DFT results

monoclinic Cu2HgSnSe2S2 (C2, no. 5), Hg 4f XPS peak, reference: mercury, in space group 166
functional: DFT (r2SCAN)
binding energy below the Fermi energy: 99.98 eV
chemical shift of the core level: 0.08 eV
initial-state term of the binding energy shift ΔE_B: -0.20 eV
core-level shift due to final-state effects: 0.28 eV